First-principles data

near-interface regular oxygen atom, a-HfO2 on a-In2O3, 0.0 Å into the amorphous HfO2 from interface 1, total charge +1, reaction: O-H → H on another O, sought towards the channel's middle
functional: HISS
remark: one path at one site in one model; not checked against measurements
activation barrier in the forward direction: 0.13 eV
reverse barrier: 0.88 eV
energy of reaction (final minus initial state): -0.75 eV